wurtzite ZnO with Mg on 33.3% of the cation sites, (0001) film at 0% biaxial strain, one quasi-random Zn32Mg16O48 cell, single domain by r²SCAN (remark: not checked against measurements) => e33 1.39 C/m², e31 -0.63 C/m², e15 -0.46 C/m², effective e31 of a clamped film -1.38 C/m²
wurtzite Al0.75Sc0.25N with Mg on 4.17% of the cation sites and Zr on 4.17% of the cation sites, stress-free, one quasi-random Al32Sc12Zr2Mg2N48 cell, single domain by r²SCAN (remark: not checked against measurements) => e33 2.32 C/m², e31 -0.69 C/m², e15 -0.27 C/m², effective e31 of a clamped film -2.00 C/m²
polar orthorhombic (Pca21) Hf0.5Zr0.5O2 with N on 1.56% of the anion sites and F on 1.56% of the anion sites, stress-free, one quasi-random Hf16Zr16O62NF cell, single domain, axis 1 the long one and 3 along the polarization as counted from fluorite by HSE06 (remark: not checked against measurements) => e33 -1.22 C/m², e31 -1.87 C/m², e32 -1.53 C/m², e15 -0.31 C/m², e24 0.56 C/m²
polar Pca2₁ phase of Hf0.5Zr0.5O2 with 6.25 cat.% Ti, (111) thin film under -3% epitaxial strain, equal biaxial, one Hf15Zr15Ti2O64 SQS supercell, single-domain, Cartesian 1 along the longest lattice vector of the polar cell, 3 along +P with fluorite as the zero of polarization by r²SCAN (remark: not checked against measurements) => e33 -2.09 C/m², e31 -1.55 C/m², e32 -2.05 C/m², e15 -0.24 C/m², e24 0.84 C/m²